Calculated properties

freestanding (111)-oriented film of cubic HfO2 (P-43m, 2 cation layers thick), bare
functional: one-shot HSE06 on r2SCAN+rVV10 orbitals and geometries
remark: not checked against measurements; the film left that phase as it relaxed, and what it became depends on the search
surface excess energy per unit area relative to the parent crystal, averaged over both sides: 1.072 J m-2
excess energy over the monoclinic bulk crystal (space group P21/c): 927.3 meV per cation